compound & symmetry & case & method & remark & result \\
\hline
Al₂B₂N₂SbAs & Pmm2 & - & PET-MAD-S 1.6+D3(BJ) (machine-learned potential) & - & energy of mixing ΔE_mix (reference states: AlBNAs and AlBNSb, both in space group P-6m2) -2.354 meV atom⁻¹ \\
Al₃InP₄ & P-43m & - & PET-OMat-S (machine-learned potential) & - & energy of mixing ΔE_mix (reference states: AlP and InP, both in space group F-43m) 9.595 meV atom⁻¹ \\
MgAlB₄ (100) & Immm & 9.1 Å thin film & r2SCAN+D3(BJ) & doubtful: it includes the strain energy of another functional's geometry & surface energy σ 3.0 J m⁻² \\
HfZrC₂ & R-3m & substitutional Cl on the C site, site fraction 1/14 & PET-MAD-S 1.6 (machine-learned potential) & - & ΔE_sub -0.7 eV \\